r2SCAN run on ZrCuSiAs-type LaZnAsO(101) surface finished: surface energy γ = 0.85 J/m2
r2SCAN run on rhombohedral LaWN3(01-12) surface (remark: may be polar) finished: surface energy γ = 1.70 J/m2
r2SCAN+rVV10 run on hexagonal Ge2Sb2Te5 finished: ρ = 6.27 g/cm³, energy above the lowest-energy combination of other phases = 29 meV atom⁻¹, E_coh per atom = 2.99 eV per atom, DOS at the Fermi level = 0.06 per eV per atom; vs lab value: density = 6.35 g/cm³ (trigonal, single crystal, X-ray density)
vdW-DF3-opt2 run on Ta2NbMoTe8 (space group Pm) finished: formation energy = -0.34 eV per atom